Relaxed structures from a DFT study of Nb on Al's site in ScAl7N8 (Cm)

They can include metastable forms and reference structures, such as a clean host or a free molecule. Learned potentials proposed many of the starting structures, and made any amorphous part.

A periodic cell (Al55N64NbSc8, charge -1, atomic moments summing to 0.7 μB), relaxed in r2SCAN with forces of up to 0.13 eV/Å left:
128
Lattice="-10.0372 -6.3218 -0.0035 10.0372 -6.3218 0.0035 0.0141 -6.3218 10.9645" pbc="T T T"
Al 0.035 -9.486 0.033
N 1.978 -9.49 0.011
Al -4.985 -6.322 0.024
N -3.029 -6.322 0.016
Sc -0.021 -6.322 0.003
Al 5.04 -6.322 0.034
N 6.998 -6.321 0.02
Sc 10.035 -6.322 0.008
Al 0.034 -3.157 0.033
N 1.978 -3.155 0.012
Al -2.451 -11.02 0.909
Al -7.495 -7.887 0.948
Al -2.47 -7.915 0.946
Al 2.534 -7.891 0.931
Al 7.586 -7.945 0.911
Al 2.533 -4.753 0.931
Al -2.47 -4.729 0.946
Al 2.543 -11.079 0.951
N -0.578 -10.969 0.988
N -0.584 -7.998 0.993
N -5.608 -7.807 0.985
N 4.4 -7.821 0.951
N -5.607 -4.837 0.985
N 4.4 -4.823 0.951
N -0.584 -4.645 0.993
N -0.578 -1.674 0.988
N -3.167 -10.85 2.625
N 6.87 -8.115 2.628
Al -5.042 -11.019 2.712
Al -4.999 -7.87 2.747
Al 0.043 -7.92 2.749
Al 4.996 -7.948 2.715
Al -4.998 -4.774 2.747
Al 0.043 -4.723 2.749
Al -0.005 -14.214 2.769
Al -0.004 -11.071 2.769
N 1.92 -11.052 2.754
N -8.118 -7.914 2.751
N -3.087 -7.853 2.755
N 1.951 -7.916 2.755
N -3.087 -4.791 2.754
N 1.952 -4.728 2.755
N -0.627 -9.473 3.541
N -5.671 -6.322 3.544
N 4.453 -6.323 3.467
N -0.627 -3.17 3.54
Nb -2.879 -12.644 3.622
Al 7.533 -9.542 3.637
Al -2.504 -9.423 3.634
Al 2.56 -6.322 3.627
N -0.511 -12.643 3.699
Al 2.475 -12.644 3.652
Al -7.476 -9.467 3.659
Al 2.562 -9.499 3.662
N 4.465 -9.517 3.668
N -5.573 -9.449 3.665
Al -2.434 -6.322 3.661
N -0.515 -6.322 3.661
Sc -4.95 -12.644 5.468
Al -0.003 -12.643 5.518
N 1.986 -12.644 5.515
Sc 5.004 -12.644 5.478
N -7.972 -9.484 5.482
Al -4.974 -9.488 5.503
N -3.012 -9.478 5.5
Sc -0.002 -9.479 5.478
N 2.066 -9.482 5.486
Al 5.064 -9.478 5.506
N 7.026 -9.488 5.503
N -2.954 -6.322 5.481
Al 0.057 -6.322 5.505
N 2.011 -6.322 5.482
Sc -0.003 -3.164 5.477
N -2.887 -12.643 5.732
Al 2.554 -14.238 6.429
Al 7.582 -11.087 6.432
Al -7.456 -11.05 6.416
Al 2.554 -11.049 6.429
Al -2.455 -7.879 6.429
Al 2.582 -7.916 6.42
Al -2.426 -14.23 6.49
N -0.542 -14.154 6.499
Al -2.426 -11.057 6.49
N -0.542 -11.132 6.499
N -5.587 -10.955 6.467
N 4.443 -10.969 6.472
N -5.595 -7.996 6.468
N 4.451 -8.01 6.47
N -0.571 -7.801 6.472
N -0.57 -4.842 6.471
Al -4.97 -14.243 8.216
Al 0.06 -14.209 8.245
N 1.961 -14.212 8.249
Al -9.991 -11.086 8.226
N -8.084 -11.082 8.23
Al 0.06 -11.078 8.245
N 1.961 -11.076 8.249
N 6.967 -11.05 8.242
Al -4.97 -11.045 8.216
Al 5.054 -11.042 8.23
Al -4.983 -7.923 8.226
N -3.071 -7.916 8.239
Al 0.046 -7.88 8.229
N 1.953 -7.885 8.234
N -3.065 -14.258 8.276
N -3.065 -11.029 8.276
N -0.614 -12.644 9.03
N -5.634 -9.486 9.026
N 4.403 -9.479 9.03
N -0.616 -6.322 9.033
Al -2.416 -15.809 9.14
N -0.499 -15.811 9.149
Al 2.523 -15.811 9.123
Al -7.439 -12.644 9.132
N -5.522 -12.644 9.14
Al -2.501 -12.644 9.122
Al 2.597 -12.644 9.142
N 4.512 -12.644 9.144
Al 7.536 -12.644 9.124
Al -2.416 -9.479 9.139
N -0.499 -9.476 9.149
Al 2.523 -9.477 9.123
N -2.93 -15.788 10.938
N -2.93 -9.499 10.938
Sc -5.002 -15.796 10.955
N -7.953 -12.644 10.955
N 2.058 -12.644 10.957
Sc -5.002 -9.492 10.954

A periodic cell (Al55N64NbSc8, charge +1, atomic moments summing to 0.8 μB), relaxed in r2SCAN with forces of up to 0.11 eV/Å left:
128
Lattice="-10.0372 -6.3218 -0.0035 10.0372 -6.3218 0.0035 0.0141 -6.3218 10.9645" pbc="T T T"
Al 0.039 -9.483 0.03
N 1.985 -9.486 0.021
N -7.967 -6.322 -0.002
Al -4.982 -6.322 0.031
N -3.029 -6.322 0.016
Al 5.041 -6.322 0.025
N 7.003 -6.323 0.014
Al 0.039 -3.16 0.031
N 1.985 -3.158 0.021
Al 2.557 -11.079 0.946
Al -2.453 -11.023 0.876
Al -7.481 -7.886 0.943
Al -2.463 -7.912 0.941
Al 2.541 -7.889 0.936
Al 7.582 -7.943 0.884
Al 2.541 -4.755 0.936
Al -2.464 -4.732 0.941
N -0.582 -10.974 0.994
N -0.577 -7.999 0.994
N -5.6 -7.809 0.989
N 4.42 -7.808 0.98
N -5.6 -4.835 0.988
N 4.42 -4.836 0.98
N -0.578 -4.644 0.994
N -0.583 -1.668 0.995
N -3.126 -10.981 2.665
Al 0.051 -11.021 2.746
N 6.907 -7.986 2.673
Al -4.988 -7.873 2.746
Al 0.046 -7.915 2.748
Al 4.994 -7.927 2.73
Al -4.988 -4.771 2.746
Al 0.046 -4.728 2.749
Al 4.996 -4.717 2.73
Al 0.049 -1.62 2.747
N 1.944 -11.049 2.759
N -8.095 -7.918 2.756
N -3.08 -7.868 2.751
N 1.962 -7.913 2.763
N -3.08 -4.776 2.751
N 1.962 -4.731 2.764
N -0.629 -9.478 3.545
N -5.649 -6.322 3.548
N -0.629 -3.164 3.546
Al 2.51 -12.644 3.646
Al 7.532 -9.539 3.636
Al -2.506 -9.427 3.632
Al 2.535 -6.322 3.644
N 4.467 -6.322 3.554
Nb -2.535 -12.642 3.673
N -0.47 -12.64 3.699
Al -7.457 -9.475 3.664
N -5.544 -9.469 3.669
Al 2.58 -9.491 3.668
N 4.492 -9.497 3.672
Al -2.425 -6.322 3.659
N -0.504 -6.321 3.664
Sc 0.004 -15.802 5.483
N 2.007 -12.644 5.511
Sc 5.022 -12.644 5.484
N -7.966 -9.479 5.484
Al -4.982 -9.476 5.512
N -3.022 -9.49 5.489
Sc 0.003 -9.486 5.483
N 2.07 -9.487 5.488
Al 5.055 -9.49 5.515
N 7.015 -9.478 5.493
N -2.942 -6.323 5.478
Al 0.057 -6.322 5.51
N 2.027 -6.322 5.5
Sc 4.957 -6.321 5.532
N -2.957 -12.647 5.594
Al 0.082 -12.643 5.562
Al 2.57 -14.241 6.44
Al 7.587 -11.087 6.429
Al -7.483 -11.037 6.438
Al 2.57 -11.046 6.44
Al -2.45 -7.881 6.425
Al 2.554 -7.928 6.441
Al -2.449 -14.258 6.484
N -0.578 -14.131 6.483
N -0.58 -11.156 6.484
N -5.597 -10.955 6.483
Al -2.451 -11.033 6.484
N 4.45 -10.97 6.476
N -5.587 -7.995 6.473
N 4.44 -8.01 6.485
N -0.564 -7.809 6.469
N -0.564 -4.835 6.468
Al -4.983 -14.248 8.245
Al 0.047 -14.207 8.244
N 1.951 -14.211 8.245
Al -9.994 -11.082 8.23
N -8.088 -11.078 8.241
Al 0.047 -11.08 8.244
N 1.951 -11.077 8.245
Al -4.984 -11.039 8.245
Al 5.061 -11.046 8.235
N 6.972 -11.048 8.236
Al -4.976 -7.92 8.231
N -3.065 -7.918 8.232
Al 0.043 -7.883 8.234
N 1.949 -7.888 8.245
N -3.075 -14.246 8.257
N -3.076 -11.042 8.257
N -0.621 -12.644 9.027
N -5.638 -9.478 9.03
N 4.399 -9.488 9.034
N -0.617 -6.322 9.028
Al -2.421 -15.808 9.136
N -0.507 -15.806 9.148
Al 2.517 -15.805 9.13
Al -7.444 -12.644 9.14
N -5.527 -12.644 9.146
Al -2.503 -12.644 9.131
Al 2.592 -12.644 9.143
N 4.51 -12.644 9.145
Al 7.539 -12.645 9.115
Al -2.422 -9.48 9.136
N -0.507 -9.48 9.149
Al 2.517 -9.482 9.13
N -2.937 -15.788 10.943
N -2.937 -9.499 10.944
Sc 0 -12.643 10.962
N 2.069 -12.644 10.963
Sc -5.011 -9.486 10.959
Sc 5.026 -9.48 10.963
Sc 0.019 -6.322 10.957

A periodic cell (Al27N32NbSc4, charge +2), relaxed in HSE06 with forces of up to 0.26 eV/Å left:
64
Lattice="-5.0116 6.3218 5.4805 5.0116 6.3218 -5.4805 -5.0257 6.3218 -5.484" pbc="T T T"
Al 0.055 10.99 -8.254
N -0.639 9.487 -7.413
Al -2.511 9.414 -7.309
Nb -2.495 12.644 -7.317
N -0.541 12.644 -7.306
Al 0.018 6.323 -5.459
N 1.978 6.323 -5.461
Al -4.997 9.485 -5.462
N -3.042 9.485 -5.471
Sc -0.008 9.485 -5.485
N 2.054 9.494 -5.492
N -2.979 12.644 -5.467
Al -4.996 15.804 -5.462
N -3.041 15.805 -5.471
Al -2.469 7.879 -4.552
Al 2.562 7.933 -4.61
N -0.587 7.819 -4.504
N -5.607 7.988 -4.505
N -5.605 10.962 -4.488
Al -2.467 11.027 -4.494
N -0.597 11.155 -4.501
N -5.605 14.327 -4.488
Al -2.468 14.262 -4.494
N -5.607 17.301 -4.506
Al -4.957 7.978 -2.773
N -3.068 4.732 -2.731
Al -0.041 4.734 -2.748
N 1.929 4.72 -2.745
N -3.068 7.914 -2.731
Al -0.042 7.911 -2.748
N 1.929 7.926 -2.745
N -3.086 11.047 -2.716
Al -4.993 11.05 -2.727
Al 0.021 11.09 -2.732
Al -4.994 14.239 -2.727
N -3.086 14.243 -2.717
N -0.577 6.323 -1.926
N -5.651 9.481 -1.933
N -0.633 12.645 -1.934
Al -2.439 3.162 -1.824
N -0.523 3.158 -1.827
Al -2.5 6.323 -1.848
Al -2.438 9.484 -1.825
N -0.522 9.487 -1.826
Al -7.522 9.552 -1.828
Al -7.453 12.645 -1.834
N -5.539 12.645 -1.826
Al -2.513 12.645 -1.845
N -3.008 6.323 0.01
Sc -0.091 6.323 0.041
Sc -5.019 9.483 -0.005
N -2.957 9.473 -0.012
N -7.969 12.645 -0.013
Al -4.941 6.323 0.086
Al -2.462 4.717 0.948
Al -2.462 7.928 0.948
Al -2.45 11.034 0.871
Al -7.481 11.089 0.928
N -5.609 7.812 0.979
N -5.599 11.149 0.977
N -3.082 4.767 2.748
Al -4.99 7.877 2.748
N -3.082 7.878 2.748
Sc -5.002 6.323 5.464

A periodic cell (Al27N32NbSc4, charge +1, net moment 1 μB), relaxed in HSE06:
64
Lattice="-5.0116 6.3218 5.4805 5.0116 6.3218 -5.4805 -5.0257 6.3218 -5.484" pbc="T T T"
Al 0.045 11.025 -8.223
N -0.642 9.49 -7.415
Al -2.52 9.438 -7.332
Nb -2.539 12.644 -7.296
N -0.473 12.644 -7.279
Al 0.022 6.323 -5.459
N 1.982 6.323 -5.465
Al -4.993 9.484 -5.458
N -3.04 9.491 -5.477
Sc -0.013 9.49 -5.488
N 2.052 9.504 -5.502
Al -4.993 15.805 -5.458
N -3.04 15.798 -5.477
N -2.975 12.645 -5.384
Al -2.476 7.883 -4.558
Al 2.561 7.944 -4.6
N -0.599 7.819 -4.516
N -5.599 7.99 -4.497
N -5.607 10.961 -4.487
Al -2.463 11.036 -4.488
N -0.585 11.155 -4.491
N -5.607 14.328 -4.487
Al -2.463 14.253 -4.488
N -5.599 17.299 -4.497
Al -0.024 4.723 -2.759
N 1.893 4.667 -2.811
Al -0.024 7.922 -2.759
N 1.893 7.978 -2.811
N -3.06 4.732 -2.739
Al -4.967 7.942 -2.743
N -3.06 7.914 -2.739
Al -4.994 11.043 -2.727
N -3.087 11.041 -2.708
Al 0.024 11.091 -2.727
Al -4.994 14.246 -2.727
N -3.087 14.248 -2.708
Al -2.491 6.323 -1.852
N -0.554 6.323 -1.93
Al -7.531 9.529 -1.852
N -5.653 9.477 -1.935
N -0.636 12.645 -1.93
Al -2.44 3.168 -1.827
N -0.53 3.152 -1.821
Al -2.44 9.478 -1.827
N -0.53 9.494 -1.821
Al -7.456 12.645 -1.832
N -5.541 12.645 -1.829
Al -2.518 12.645 -1.842
N -2.99 6.323 0.013
Sc -0.067 6.323 0.044
Sc -5.024 9.477 -0.008
N -2.96 9.464 -0.022
N -7.98 12.645 -0.016
Sc -0.004 12.645 -0.006
Al -4.937 6.323 0.065
Al -2.462 4.719 0.949
Al -2.462 7.926 0.949
Al -2.45 11.023 0.88
Al -7.488 11.085 0.922
N -5.596 7.813 0.989
N -5.611 11.149 0.964
N -3.081 4.772 2.75
Al -4.988 7.876 2.754
N -3.08 7.874 2.75

A periodic cell (Al27N32NbSc4, net moment 2 μB), relaxed in HSE06:
64
Lattice="-5.0116 6.3218 5.4805 5.0116 6.3218 -5.4805 -5.0257 6.3218 -5.484" pbc="T T T"
Al 0.022 11.058 -8.209
N -0.63 9.488 -7.417
Al -2.509 9.431 -7.338
Nb -2.722 12.645 -7.319
N -0.5 12.645 -7.281
Al 0.025 6.323 -5.455
N 1.986 6.323 -5.452
Sc 5.001 6.323 -5.481
Al -4.986 9.493 -5.458
N -3.033 9.496 -5.475
Sc -0.008 9.491 -5.491
N 2.055 9.514 -5.507
Sc -5.032 12.645 -5.454
Al -4.986 15.796 -5.458
N -3.033 15.793 -5.475
N -2.975 12.645 -5.273
Al -2.483 7.887 -4.557
Al 2.567 7.961 -4.591
N -0.61 7.82 -4.527
N -5.591 7.997 -4.501
N -5.607 10.966 -4.49
Al -2.449 11.056 -4.477
N -0.565 11.148 -4.484
Al -2.449 14.234 -4.477
N -5.607 14.323 -4.49
N -5.591 17.293 -4.501
N 1.876 4.579 -2.844
Al -0.013 4.704 -2.773
Al -0.013 7.942 -2.774
N 1.876 8.066 -2.844
N -3.063 4.734 -2.739
Al -4.99 7.91 -2.728
N -3.063 7.911 -2.739
Al -4.986 11.041 -2.734
N -3.082 11.035 -2.691
Al 0.034 11.093 -2.724
Al -4.986 14.249 -2.734
N -3.082 14.254 -2.691
N -0.527 6.323 -1.96
Al -2.479 6.323 -1.853
Al -7.52 9.536 -1.857
N -5.641 9.48 -1.937
N -0.635 12.645 -1.927
N -0.536 3.146 -1.818
Al -2.442 3.173 -1.827
Al -2.442 9.472 -1.827
N -0.536 9.5 -1.818
Al -7.448 12.645 -1.827
N -5.531 12.645 -1.828
Al -2.517 12.645 -1.836
Al -4.974 6.323 0.029
N -3 6.323 0.007
Sc -5.02 9.476 -0.01
N -2.956 9.453 -0.027
N -7.986 12.645 -0.014
Al -2.461 4.733 0.944
Al -2.461 7.913 0.944
Al -2.444 11.007 0.889
Al -7.495 11.081 0.924
N -5.577 7.82 0.996
N -5.621 11.148 0.953
N -3.071 4.787 2.755
Al -4.977 7.875 2.756
N -3.071 7.859 2.755

A periodic cell (Al27N32NbSc4, charge -1, net moment 1 μB), relaxed in HSE06 with forces of up to 0.29 eV/Å left:
64
Lattice="-5.0116 6.3218 5.4805 5.0116 6.3218 -5.4805 -5.0257 6.3218 -5.484" pbc="T T T"
Al -0.001 11.075 -8.2
N -0.624 9.482 -7.419
Al -2.501 9.43 -7.336
Nb -2.901 12.645 -7.336
N -0.515 12.645 -7.279
Sc 4.998 6.323 -5.474
Al -4.98 9.505 -5.46
N -3.027 9.496 -5.472
Sc 0.002 9.489 -5.492
N 2.064 9.514 -5.507
Sc -4.956 12.645 -5.51
Al -4.98 15.785 -5.46
N -3.027 15.793 -5.472
Al 0.029 6.323 -5.446
N 1.99 6.323 -5.448
N -2.921 12.645 -5.22
Al -2.488 7.889 -4.552
Al 2.573 7.961 -4.572
N -0.617 7.823 -4.537
N -5.585 8.002 -4.505
N -5.6 10.973 -4.499
Al -2.432 11.065 -4.472
N -0.544 11.136 -4.477
Al -2.432 14.225 -4.472
N -5.6 14.316 -4.499
N -5.585 17.288 -4.504
N 1.858 4.537 -2.852
N 1.858 8.109 -2.852
Al -0.017 4.708 -2.775
Al -0.017 7.938 -2.775
N -3.078 4.727 -2.739
Al -5.012 7.892 -2.719
N -3.078 7.918 -2.739
Al -4.98 11.044 -2.749
N -3.077 11.032 -2.682
Al 0.045 11.089 -2.721
Al -4.98 14.245 -2.749
N -3.077 14.257 -2.682
N -0.576 6.323 -2.004
Al -2.493 6.323 -1.856
Al -7.512 9.537 -1.855
N -5.635 9.485 -1.938
N -0.629 12.645 -1.925
N -0.541 3.142 -1.817
Al -2.443 3.175 -1.825
Al -2.443 9.471 -1.825
N -0.541 9.504 -1.817
Al -7.438 12.645 -1.821
N -5.523 12.645 -1.824
Al -2.513 12.645 -1.837
Al -5.004 6.323 0.016
N -3.011 6.323 0.012
Sc -5.009 9.479 -0.012
N -2.947 9.454 -0.026
N -7.989 12.645 -0.01
Al -2.449 4.741 0.94
Al -2.449 7.905 0.94
Al -2.439 11.006 0.908
Al -7.499 11.078 0.929
N -5.629 11.144 0.944
N -5.556 7.831 1.003
N -3.061 4.794 2.762
Al -4.967 7.878 2.759
N -3.061 7.851 2.762

A periodic cell (Al27N32NbSc4, charge -2), relaxed in HSE06 with forces of up to 0.15 eV/Å left:
64
Lattice="-5.0116 6.3218 5.4805 5.0116 6.3218 -5.4805 -5.0257 6.3218 -5.484" pbc="T T T"
Al -0.016 11.065 -8.205
Al -2.499 9.435 -7.35
N -0.62 9.47 -7.415
Nb -3 12.635 -7.288
N -0.496 12.636 -7.287
N 1.996 6.314 -5.467
Al -4.968 9.514 -5.476
N -3.016 9.48 -5.478
Sc -0.003 9.474 -5.484
N 2.057 9.51 -5.522
Al -0.002 12.636 -5.476
Al -4.968 15.758 -5.475
N -3.016 15.792 -5.477
Al 0.034 6.314 -5.434
N -2.951 12.636 -5.197
Al -2.481 7.877 -4.551
Al 2.581 7.958 -4.589
N -0.615 7.811 -4.529
N -5.576 7.995 -4.523
N -5.616 10.943 -4.486
Al -2.444 11.058 -4.485
N -0.55 11.13 -4.481
Al -2.444 14.214 -4.485
N -5.616 14.328 -4.486
N -5.576 17.276 -4.522
N 1.872 4.499 -2.9
N 1.871 8.128 -2.9
N -3.096 4.716 -2.752
N -3.096 7.911 -2.752
Al -4.978 11.035 -2.753
Al -4.978 14.237 -2.752
Al 0.019 4.713 -2.745
Al -5.028 7.885 -2.725
Al 0.019 7.915 -2.745
N -3.076 11.018 -2.688
Al 0.043 11.075 -2.727
N -3.076 14.254 -2.688
N -0.634 6.314 -2.029
Al -2.51 6.314 -1.866
Al -7.51 9.514 -1.87
N -5.632 9.48 -1.934
Al -2.516 12.636 -1.852
N -0.631 12.636 -1.936
N -0.549 3.126 -1.824
Al -2.446 3.176 -1.835
Al -2.446 9.452 -1.835
N -0.549 9.501 -1.823
Al -7.435 12.635 -1.824
N -5.52 12.636 -1.822
N -3.019 6.314 0.011
Sc 0.016 6.314 -0.039
N -2.955 9.439 -0.042
Sc -5.015 9.476 -0.004
N -7.988 12.636 -0.016
Sc -0.014 12.635 -0.005
Al -2.455 4.728 0.938
Al -2.455 7.899 0.938
Al -2.431 10.992 0.891
Al -7.492 11.072 0.929
N -5.562 7.82 1
N -5.626 11.139 0.952
N -3.063 4.788 2.763
N -3.063 7.839 2.763
Al -4.968 7.874 2.753

A periodic cell (Al27N32NbSc4, charge -4), relaxed in HSE06 with forces of up to 0.49 eV/Å left:
64
Lattice="-5.0116 6.3218 5.4805 5.0116 6.3218 -5.4805 -5.0257 6.3218 -5.484" pbc="T T T"
Al -0.021 10.996 -8.241
N -0.593 9.436 -7.378
Nb -2.879 12.644 -7.38
Al -2.471 9.429 -7.335
N -0.126 12.645 -7.293
Sc -5.011 6.323 -5.484
N -2.952 6.323 -5.476
N 2.047 6.323 -5.479
N -2.987 9.486 -5.477
N 2.079 9.538 -5.535
Al -4.936 9.564 -5.511
Al -4.936 15.725 -5.511
N -2.987 15.803 -5.477
Al 0.087 6.323 -5.364
Sc 0.019 9.461 -5.438
N -2.924 12.645 -5.269
N -5.548 8.028 -4.564
Al 2.616 7.99 -4.608
N -5.548 17.261 -4.564
N -0.582 7.811 -4.485
Al -2.445 7.888 -4.518
N -5.588 10.973 -4.476
Al -2.455 11.078 -4.504
N -0.564 11.128 -4.463
Al -2.455 14.212 -4.504
N -5.588 14.316 -4.476
N 2.006 4.474 -2.914
N 2.006 8.172 -2.914
N -3.164 4.619 -2.804
Al -5.033 7.972 -2.76
N -3.164 8.027 -2.804
N -3.049 11.046 -2.69
Al -4.949 11.067 -2.745
Al 0.061 11.055 -2.716
Al -4.949 14.222 -2.745
N -3.049 14.243 -2.689
Al 0.075 4.987 -2.645
Al 0.075 7.658 -2.645
Al -2.404 3.201 -1.855
N -1.148 6.323 -1.943
Al -2.404 9.445 -1.855
Al -7.483 9.538 -1.855
N -5.605 9.531 -1.897
Al -2.475 12.644 -1.855
N -0.592 12.645 -1.935
N -0.515 3.157 -1.837
Al -2.931 6.323 -1.833
N -0.515 9.488 -1.837
Al -7.409 12.644 -1.799
N -5.495 12.645 -1.787
Sc -0.052 6.323 -0.212
N -2.932 9.429 -0.055
Sc -4.993 9.506 0.042
Al -5.013 6.323 0.078
N -3.099 6.323 0.149
Al -2.396 10.978 0.872
Al -2.433 4.747 0.957
N -5.576 7.84 1.017
Al -2.433 7.898 0.957
Al -7.457 11.08 0.963
N -5.594 11.156 0.995
N -3.042 4.802 2.786
N -3.042 7.844 2.787
Al -4.95 7.912 2.765

A periodic cell (Al27N32NbSc4, charge -3, net moment 1 μB), relaxed in HSE06 with forces of up to 0.23 eV/Å left:
64
Lattice="-5.0116 6.3218 5.4805 5.0116 6.3218 -5.4805 -5.0257 6.3218 -5.484" pbc="T T T"
Al -0.006 11.006 -8.235
N -0.605 9.447 -7.393
Al -2.481 9.446 -7.346
Nb -2.858 12.645 -7.296
N -0.148 12.645 -7.286
Sc -4.998 6.323 -5.483
N -2.935 6.323 -5.477
N 2.025 6.323 -5.479
Al -4.937 9.544 -5.49
N -2.983 9.485 -5.479
Sc 0.012 9.469 -5.454
N 2.072 9.53 -5.527
Al -4.937 15.745 -5.49
N -2.983 15.804 -5.479
Al 0.063 6.323 -5.416
N -2.921 12.645 -5.263
N -5.559 8.014 -4.551
Al 2.604 7.975 -4.61
N -5.559 17.275 -4.551
N -0.558 7.805 -4.481
Al -2.432 7.887 -4.521
N -5.586 10.972 -4.487
Al -2.449 11.068 -4.494
N -0.558 11.131 -4.463
Al -2.449 14.222 -4.494
N -5.586 14.318 -4.487
N 1.973 4.533 -2.903
N 1.974 8.112 -2.903
N -3.144 4.629 -2.798
Al -5.018 7.962 -2.755
N -3.144 8.017 -2.798
Al -4.956 11.062 -2.754
Al -4.956 14.228 -2.754
N -3.053 11.046 -2.689
Al 0.059 11.063 -2.716
N -3.053 14.243 -2.689
Al 0.047 4.894 -2.629
Al 0.047 7.752 -2.629
N -1.082 6.323 -1.997
Al -7.492 9.521 -1.865
N -5.617 9.52 -1.912
Al -2.48 12.645 -1.85
N -0.595 12.645 -1.93
Al -2.415 3.19 -1.847
N -0.515 3.157 -1.827
Al -2.883 6.323 -1.844
Al -2.415 9.455 -1.847
N -0.515 9.489 -1.827
Al -7.417 12.645 -1.811
N -5.505 12.645 -1.807
Sc -0.073 6.323 -0.211
N -2.939 9.438 -0.047
Sc -5 9.499 0.027
Al -4.988 6.323 0.076
N -3.065 6.323 0.124
Al -2.407 10.992 0.87
Al -2.431 4.742 0.954
N -5.57 7.837 1.017
Al -2.431 7.904 0.954
Al -7.443 11.081 0.96
N -5.57 11.162 1
N -3.047 4.791 2.779
Al -4.952 7.905 2.765
N -3.047 7.855 2.779

A periodic cell (Al27N32NbSc4, charge -1, net moment 3 μB), relaxed in HSE06 with forces of up to 0.16 eV/Å left:
64
Lattice="-5.0116 6.3218 5.4805 5.0116 6.3218 -5.4805 -5.0257 6.3218 -5.484" pbc="T T T"
Al 0.025 11.062 -8.207
N -0.629 9.487 -7.409
Nb -2.617 12.645 -7.438
Al -2.516 9.423 -7.331
N -0.419 12.645 -7.258
Al 0.018 6.323 -5.463
Sc 4.981 6.323 -5.471
Al -4.993 9.495 -5.461
N -3.04 9.49 -5.472
Sc 0.012 9.48 -5.482
N 2.067 9.496 -5.502
Sc -5.003 12.645 -5.468
Al -4.993 15.795 -5.46
N -3.04 15.799 -5.472
N -2.975 12.644 -5.28
Al -2.495 7.889 -4.554
N -0.626 7.815 -4.531
Al 2.564 7.903 -4.535
N -5.578 8.007 -4.5
N -5.604 10.972 -4.493
Al -2.454 11.066 -4.496
N -0.561 11.141 -4.482
Al -2.454 14.223 -4.496
N -5.604 14.317 -4.494
N -5.578 17.283 -4.5
N 1.831 4.5 -2.846
Al -0.018 4.7 -2.772
Al -0.018 7.945 -2.772
N 1.831 8.146 -2.846
N -3.057 4.729 -2.733
Al -4.987 7.905 -2.727
N -3.057 7.917 -2.733
Al -4.987 11.04 -2.739
N -3.085 11.03 -2.704
Al 0.034 11.091 -2.721
Al -4.986 14.249 -2.739
N -3.085 14.259 -2.704
N -0.538 6.323 -1.963
Al -7.527 9.544 -1.85
N -5.64 9.481 -1.929
Al -2.526 12.644 -1.857
N -0.64 12.645 -1.928
N -0.549 3.139 -1.815
Al -2.445 3.163 -1.819
Al -2.486 6.323 -1.847
Al -2.445 9.483 -1.82
N -0.548 9.507 -1.815
Al -7.455 12.644 -1.823
N -5.542 12.645 -1.834
Al -4.959 6.323 0.046
N -2.989 6.323 0.02
Sc -5 9.487 -0.001
N -2.944 9.471 -0.022
N -8.003 12.645 -0.01
N -3.055 12.645 -0.027
Al -2.455 4.721 0.947
Al -2.455 7.925 0.948
Al -7.506 11.079 0.927
Al -2.448 11.065 0.945
N -5.573 7.827 0.998
N -5.638 11.153 0.95
N -3.071 4.798 2.76
N -3.071 7.847 2.76
Al -4.977 7.877 2.759

A periodic cell (Al27N32NbSc4, charge +2), relaxed in DD-RSH-CAM:
64
Lattice="-5.0116 6.3218 5.4805 5.0116 6.3218 -5.4805 -5.0257 6.3218 -5.484" pbc="T T T"
Al 0.052 10.984 -8.256
N -0.64 9.484 -7.414
Al -2.511 9.414 -7.308
Nb -2.489 12.645 -7.319
N -0.54 12.645 -7.304
Al 0.017 6.323 -5.458
N 1.979 6.323 -5.463
Al -4.996 9.487 -5.461
N -3.04 9.484 -5.47
Sc -0.008 9.486 -5.486
N 2.055 9.493 -5.491
N -2.975 12.645 -5.464
Al -4.996 15.802 -5.462
N -3.04 15.806 -5.47
Al -2.467 7.877 -4.55
Al 2.566 7.932 -4.612
N -0.586 7.818 -4.504
N -5.605 7.991 -4.507
N -5.605 10.964 -4.489
Al -2.463 11.024 -4.492
N -0.595 11.156 -4.499
N -5.605 14.326 -4.489
Al -2.463 14.265 -4.492
N -5.605 17.299 -4.507
Al -4.959 7.983 -2.776
N -3.072 4.731 -2.732
Al -0.045 4.737 -2.748
N 1.928 4.719 -2.747
N -3.073 7.914 -2.732
Al -0.045 7.908 -2.748
N 1.928 7.927 -2.747
N -3.088 11.047 -2.718
Al -4.995 11.051 -2.73
Al 0.019 11.091 -2.73
Al -4.995 14.239 -2.729
N -3.088 14.242 -2.718
N -0.585 6.323 -1.929
N -5.652 9.484 -1.934
N -0.635 12.645 -1.933
Al -2.439 3.162 -1.825
N -0.525 3.16 -1.827
Al -2.507 6.323 -1.849
Al -2.44 9.484 -1.824
N -0.526 9.485 -1.827
Al -7.522 9.553 -1.827
Al -7.455 12.645 -1.833
N -5.543 12.645 -1.827
Al -2.514 12.645 -1.848
N -3.004 6.323 0.013
Sc -0.085 6.323 0.034
Sc -5.02 9.481 -0.005
N -2.956 9.474 -0.011
N -7.967 12.645 -0.011
Al -4.938 6.323 0.094
Al -2.446 11.035 0.868
Al -7.478 11.09 0.93
Al -2.46 4.714 0.951
N -5.606 7.811 0.982
Al -2.46 7.931 0.951
N -5.598 11.149 0.977
N -3.084 4.765 2.749
N -3.084 7.88 2.749
Al -4.992 7.876 2.75
Sc -5.001 6.323 5.467
